First-principles data

LDA run on La3ZnSn2 (space group P4/mmm) finished: E_form = -0.57 eV/atom
AM05 run on RbCs2As (space group Fm-3m) finished: E_form = -0.14 eV/atom
GGA-PBEsol run on KCoTe2 (space group R3m) finished: E_form = -0.43 eV/atom
SevenNet-0 (machine-learned potential) run on tetragonal lanthanum carbide La2C (space group #123) finished: E_form = 0.02 eV/atom
optB86b-vdW run on Hf2V2N3 (space group I4/mmm) (remark: doubtful: it includes the strain energy of another functional's geometry) finished: E_form = -1.45 eV/atom
PET-OMAD-S (machine-learned potential) run on orthorhombic cesium calcium sulfide Cs2CaS2 (space group #72) finished: E_form = -1.47 eV/atom
GGA-PBEsol run on monoclinic cadmium mercury selenide Cd2HgSe3 (space group #9) finished: E_form = -0.44 eV/atom
SevenNet-0 (machine-learned potential) run on RhPtAl2 (space group Cmmm) (remark: doubtful: it relaxed to a cell whose proportions differ from the given one's by over 8%) finished: E_form = -1.05 eV/atom
GGA-PBEsol run on hexagonal Mn-Ga-Sn compound MnGa2Sn6 (space group #189) (remark: not the ground state) finished: E_form = 0.04 eV/atom
r²SCAN run on rhombohedral calcium niobium phosphide CaNbP2 (space group #166) finished: E_form = -1.09 eV/atom
r²SCAN run on monoclinic Au-Pd-Cu-In compound Au2PdCuIn2 (space group #5) finished: E_form = -0.21 eV/atom
HSE06+D3(BJ) run on monoclinic NbTaPdS4Se2 (space group #8) finished: E_form = -0.99 eV/atom